According to r²SCAN+rVV10, zinc blende ZnO with Sc on 8.33% of the cation sites and compensating vacancies on 4.17% of the cation sites (stress-free, one quasi-random Zn42Sc4O48 cell) (remark: not checked against measurements) has a total energy relative to the wurtzite structure of 12.5 meV per formula unit.
According to HSE06 on r²SCAN+rVV10 geometries, AlN in the NaCl (B1) structure containing 12.5% strontium and 12.5% hafnium on the metal sites (zero stress, one Al36Sr6Hf6N48 special quasirandom structure (SQS)) (remark: the same calculation in r2SCAN+rVV10 missed its lab check) has a total energy relative to the wurtzite structure of 342.1 meV per formula unit.
According to r²SCAN+rVV10, beryllium and tin co-doped AlN, hexagonal BN-like polymorph with planarity enforced, 8.33% and 8.33% of cation sites respectively (zero stress, one Al40Be4Sn4N48 special quasirandom structure (SQS)) (remark: not checked against measurements) has a total energy relative to the wurtzite structure of 254.0 meV per formula unit.
According to DFT-LDA, ZB AlN containing 8.33% lithium and 16.7% silicon (cation basis) (zero stress, one Al36Si8Li4N48 special quasirandom structure (SQS)) (remark: not checked against measurements) has a total energy relative to the wurtzite structure of 81.9 meV per formula unit.
At the HSE06 on r²SCAN+rVV10 geometries level, ZB AlN containing 2.08% lithium and 4.17% titanium (cation basis) (zero stress, one Al45Ti2LiN48 special quasirandom structure (SQS)) (remark: not checked against measurements) shows a total energy relative to the wurtzite structure of 63.5 meV per formula unit.
According to r²SCAN+rVV10, layered hexagonal Zn0.67Mg0.33O (layers constrained to be planar) doped with 8.33% Na on the cation sublattice and charge-compensated by 4.17% vacancies on the O sublattice (zero stress, one Zn28Mg16Na4O46 special quasirandom structure (SQS)) (remark: not checked against measurements) has a total energy relative to the wurtzite structure of 34.0 meV per formula unit.
At the DFT (PBEsol) level, GaN in the NaCl (B1) structure containing 8.33% beryllium and 8.33% titanium on the metal sites (zero stress, one Ga40Be4Ti4N48 special quasirandom structure (SQS)) (remark: the same calculation in r2SCAN+rVV10 missed its lab check) shows a total energy relative to the wurtzite structure of 709.2 meV per formula unit.
According to r2SCAN meta-GGA, silicon-doped rocksalt ZnO, dopant site fraction 2.08%, compensating cation-vacancy site fraction 2.08% (zero stress, one Zn46SiO48 special quasirandom structure (SQS)) (remark: the same calculation in r2SCAN+rVV10 missed its lab check) has a total energy relative to the wurtzite structure of 177.1 meV per formula unit.
According to DFT-LDA, zinc blende ZnO with Hf on 4.17% of the cation sites and compensating vacancies on 4.17% of the cation sites (stress-free, one quasi-random Zn44Hf2O48 cell) (remark: not checked against measurements) has a total energy relative to the wurtzite structure of -3.6 meV per formula unit.
At the r2SCAN meta-GGA level, Cd-doped layered hexagonal ZnS (8.33% of cation sites, layers held flat) (zero stress, one Zn44Cd4S48 special quasirandom structure (SQS)) (remark: not checked against measurements) shows a total energy relative to the wurtzite structure of 332.5 meV per formula unit.
At the r²SCAN+rVV10 level, ZB Al0.75Sc0.25N containing 8.33% zinc and 8.33% titanium (cation basis) (zero stress, one Al28Sc12Ti4Zn4N48 special quasirandom structure (SQS)) (remark: not checked against measurements) shows a total energy relative to the wurtzite structure of 97.2 meV per formula unit.
At the DFT (PBEsol) level, layered hexagonal (held flat) AlN with C on 2.08% of the anion sites and O on 2.08% of the anion sites (variable-cell relaxation to zero stress, Al48CN46O supercell) (remark: not checked against measurements) shows a total energy relative to the wurtzite structure of 176.5 meV per formula unit.
At the DFT-LDA level, zinc blende GaN with Zn on 8.33% of the cation sites and Sn on 8.33% of the cation sites (stress-free, one quasi-random Ga40Zn4Sn4N48 cell) (remark: not checked against measurements) shows a total energy relative to the wurtzite structure of -4.1 meV per formula unit.
At the r²SCAN+rVV10 level, beryllium and silicon co-doped AlN, hexagonal BN-like polymorph with planarity enforced, 4.17% and 4.17% of cation sites respectively (zero stress, one Al44Be2Si2N48 special quasirandom structure (SQS)) (remark: not checked against measurements) shows a total energy relative to the wurtzite structure of 240.0 meV per formula unit.
According to r2SCAN meta-GGA, zinc blende ZnO with Ga on 4.17% of the cation sites and compensating vacancies on 2.08% of the cation sites (stress-free, one quasi-random Zn45Ga2O48 cell) (remark: not checked against measurements) has a total energy relative to the wurtzite structure of 19.2 meV per formula unit.
At the DFT (PBEsol) level, ZB AlN containing 8.33% zinc and 8.33% tin (cation basis) (zero stress, one Al40Zn4Sn4N48 special quasirandom structure (SQS)) (remark: not checked against measurements) shows a total energy relative to the wurtzite structure of 17.5 meV per formula unit.
According to DFT (PBEsol), Ca-doped layered hexagonal ZnO (16.7% of cation sites, layers held flat) (zero stress, one Zn40Ca8O48 special quasirandom structure (SQS)) (remark: not checked against measurements) has a total energy relative to the wurtzite structure of 91.7 meV per formula unit.
According to HSE06 on r²SCAN+rVV10 geometries, GaN in the NaCl (B1) structure containing 16.7% beryllium and 16.7% hafnium on the metal sites (zero stress, one Ga32Be8Hf8N48 special quasirandom structure (SQS)) (remark: the same calculation in r2SCAN+rVV10 missed its lab check) has a total energy relative to the wurtzite structure of 586.1 meV per formula unit.
According to DFT (PBEsol), ZB Al0.75Sc0.25N containing 2.08% magnesium and 2.08% silicon (cation basis) (zero stress, one Al34Sc12SiMgN48 special quasirandom structure (SQS)) (remark: not checked against measurements) has a total energy relative to the wurtzite structure of 95.6 meV per formula unit.
At the DFT (PBEsol) level, Y-doped zinc-blende AlN (8.33% of cations replaced) (zero stress, one Al44Y4N48 special quasirandom structure (SQS)) (remark: not checked against measurements) shows a total energy relative to the wurtzite structure of 33.1 meV per formula unit.
According to DFT (PBEsol), rock salt ZnO with Zr on 2.08% of the cation sites and compensating vacancies on 2.08% of the cation sites (stress-free, one quasi-random Zn46ZrO48 cell) (remark: the same calculation in r2SCAN+rVV10 missed its lab check) has a total energy relative to the wurtzite structure of 181.6 meV per formula unit.
At the r2SCAN meta-GGA level, Ca-doped layered hexagonal ZnS (8.33% of cation sites, layers held flat) (zero stress, one Zn44Ca4S48 special quasirandom structure (SQS)) (remark: not checked against measurements) shows a total energy relative to the wurtzite structure of 288.5 meV per formula unit.
According to HSE06 on r²SCAN+rVV10 geometries, ZnO with 4.17% cation-site Zr doping compensated by 4.17% cation-site vacancies in the layered-hexagonal (h-BN-type) phase, layers held planar (zero stress, one Zn44Zr2O48 special quasirandom structure (SQS)) (remark: not checked against measurements) has a total energy relative to the wurtzite structure of 90.5 meV per formula unit.
According to r²SCAN+rVV10, rock salt Al0.75Sc0.25N with Mg on 8.33% of the cation sites and Si on 8.33% of the cation sites (stress-free, one quasi-random Al28Sc12Si4Mg4N48 cell) (remark: this method missed its lab check) has a total energy relative to the wurtzite structure of 195.3 meV per formula unit.
According to r2SCAN meta-GGA, strontium and titanium co-doped AlN, hexagonal BN-like polymorph with planarity enforced, 25% and 25% of cation sites respectively (zero stress, one Al24Sr12Ti12N48 special quasirandom structure (SQS)) (remark: not checked against measurements) has a total energy relative to the wurtzite structure of 266.4 meV per formula unit.
According to DFT-LDA, ZB GaN containing 8.33% strontium and 8.33% hafnium (cation basis) (zero stress, one Ga40Sr4Hf4N48 special quasirandom structure (SQS)) (remark: not checked against measurements) has a total energy relative to the wurtzite structure of 24.9 meV per formula unit.
At the DFT-LDA level, boron and gadolinium co-doped AlN, hexagonal BN-like polymorph with planarity enforced, 4.17% and 4.17% of cation sites respectively (zero stress, one Al44B2Gd2N48 special quasirandom structure (SQS)) (remark: not checked against measurements) shows a total energy relative to the wurtzite structure of 237.1 meV per formula unit.
At the HSE06 on r²SCAN+rVV10 geometries level, silicon-doped rocksalt Zn0.67Mg0.33O, dopant site fraction 2.08%, compensating cation-vacancy site fraction 2.08% (zero stress, one Zn30Mg16SiO48 special quasirandom structure (SQS)) (remark: the same calculation in r2SCAN+rVV10 missed its lab check) shows a total energy relative to the wurtzite structure of 86.6 meV per formula unit.
At the r²SCAN+rVV10 level, GaN in the NaCl (B1) structure containing 12.5% beryllium and 12.5% titanium on the metal sites (zero stress, one Ga36Be6Ti6N48 special quasirandom structure (SQS)) (remark: this method missed its lab check) shows a total energy relative to the wurtzite structure of 672.6 meV per formula unit.
At the HSE06 on r²SCAN+rVV10 geometries level, AlN in the NaCl (B1) structure containing 8.33% strontium and 8.33% zirconium on the metal sites (zero stress, one Al40Sr4Zr4N48 special quasirandom structure (SQS)) (remark: the same calculation in r2SCAN+rVV10 missed its lab check) shows a total energy relative to the wurtzite structure of 382.1 meV per formula unit.
According to r2SCAN meta-GGA, layered hexagonal (held flat) AlN with Zn on 25% of the cation sites and Ge on 25% of the cation sites (stress-free, one quasi-random Al24Zn12Ge12N48 cell) (remark: not checked against measurements) has a total energy relative to the wurtzite structure of 386.4 meV per formula unit.
At the DFT (PBEsol) level, zb-ZnO:Ce with Ce on 2.08% of cation sites and compensating cation vacancies on 2.08% (zero stress, one Zn46CeO48 special quasirandom structure (SQS)) (remark: not checked against measurements) shows a total energy relative to the wurtzite structure of 14.5 meV per formula unit.